crystal	space group	method	cohesive energy of the solid [eV per atom]	Fermi-level density of states [per eV per atom]
In3Zr6N4	P6_3/mmc	r²SCAN	5.95	0.652
Hf3In2N2	R-3m	r²SCAN	5.89	0.564